DFT results

Calculations on Ga4PAs3 (space group P-43m) with HSE06 yield a volume of 22 Å³/atom.